Computed values

otherwise H-covered Si(001)-2×1, reaction Si2H6(g) → Si2H5* + H* (dissociative adsorption) at the two atoms of one dimer (bare Ge and bare Ge), 2.36 nm² cell by r2SCAN+rVV10 -> length of the newly formed Si-Ge bond in the product 2.38 angstrom, length of the newly formed H-Ge bond in the product 1.54 angstrom
Ge(110) surface with H termination, reaction Si3H8(g) + H* → SiH3* + Si2H6(g) (exchange with a surface group; the two bonds swap partners) at a surface Ge atom, 1.36 nm² surface cell by r2SCAN+rVV10 -> length of the newly formed Si-Ge bond in the product 2.38 angstrom